Computed values

PET-OMat-S (machine-learned potential) predicts that AlCuNi (P3m1, No. 156) has a bulk modulus of 132 GPa.

PET-OMat-S (machine-learned potential) gives AuSb₃Sn₂ (Cm, No. 8) (Cm configuration) a bulk modulus of 40 GPa.

PET-OMAD-S (machine-learned potential) predicts that Au₄Ge (I4/m, No. 87) has a bulk modulus of 135 GPa.

PET-OMAD-S (machine-learned potential) predicts that Cd₃MgSeTe₃ (R3m, No. 160) has a bulk modulus of 41 GPa.

MACE-MPA-0 (machine-learned potential) predicts that BaPt₂Si (P6₃/mmc, No. 194) has a bulk modulus of 78 GPa.

PET-OMat-S (machine-learned potential) predicts that Cu3PtZn (C2/c) has a bulk modulus of 148 GPa.

PBEsol predicts that AlCoSr₂ (R3m, No. 160) (constrained to the Sr₂PdAl lattice) has a bulk modulus of 16 GPa.

HSE06 predicts that AlCaIrTi (F4̄3m, No. 216) has a bulk modulus of 135 GPa.

SevenNet-l3i5 (machine-learned potential) predicts that Co₂CuNiSn₄ (C2/m, No. 12) has a bulk modulus of 116 GPa.

SevenNet-l3i5 (machine-learned potential) predicts that Al₂GeLi₂O₆ (C2/m, No. 12) has a bulk modulus of 113 GPa.

PBEsol predicts that Ir₂Pd₃RuSi₃ (Amm2, No. 38) has a bulk modulus of 234 GPa.

r2SCAN predicts that CdFe₂Mn (P4/mmm, No. 123) has a bulk modulus of 98 GPa.

SevenNet-l3i5 (machine-learned potential) gives Al₂CrFe₂Ir₂Ti (P4̄m2, No. 115) (remark: not the ground state) a bulk modulus of 218 GPa.

PET-OMAD-S (machine-learned potential) gives C₂InSnTa₄ (P6̄m2, No. 187) a bulk modulus of 172 GPa.

PBEsol gives AuFSeSr (P4/nmm, No. 129) a bulk modulus of 67 GPa.

PET-OMat-S+D3(BJ) (machine-learned potential) gives BrIKRb (P4/mmm, No. 123) a bulk modulus of 13 GPa.

PBEsol gives In₂Ru₈Sc₅Ti (P2/m, No. 10) a bulk modulus of 172 GPa.

PBEsol gives LiSbF6 (Fm-3m) a bulk modulus of 32 GPa.

PBEsol predicts that Al₂K₂S₃Te (C2, No. 5) has a bulk modulus of 29 GPa.

MACE-MPA-0 (machine-learned potential) predicts that Cs6O2ClBr (Cmmm) (on the lattice of Rb6O2ClBr) has a bulk modulus of 32 GPa.

PBEsol gives BaHgNaSb (F4̄3m, No. 216) a bulk modulus of 29 GPa.

PBEsol gives W2CrMn (Fm-3m) (on the lattice of Nb2CrMn) a bulk modulus of 230 GPa.

SevenNet-0 (machine-learned potential) predicts that CoMn₂N (P6̄m2, No. 187) has a bulk modulus of 160 GPa.

r2SCAN gives Mg₂O₆SbY (R3, No. 146) a bulk modulus of 152 GPa.

PBEsol predicts that NTi₆Y₂ (P3̄m1, No. 164) has a bulk modulus of 83 GPa.

PET-MAD-S 1.6 (machine-learned potential) predicts that MoN₂V (Pmm2, No. 25) has a bulk modulus of 288 GPa.

Stillinger-Weber (force field) predicts that Hg₃Se₂Te₂Zn (R3m, No. 160) has a bulk modulus of 48 GPa.

PBEsol gives Mg₂ScTa₂ (I4/mmm, No. 139) a bulk modulus of 83 GPa.

r2SCAN predicts that AsK₂Li (Cmcm, No. 63) has a bulk modulus of 18 GPa.

PET-OMat-S (machine-learned potential) gives Pb₁₀SSeTe₈ (C2/m, No. 12) a bulk modulus of 38 GPa.

PET-MAD-S 1.6 (machine-learned potential) gives C₂TaV₂ (Immm, No. 71) a bulk modulus of 222 GPa.

MACE-MPA-0 (machine-learned potential) gives CrCu₃Te₄ (P4̄3m, No. 215) a bulk modulus of 24 GPa.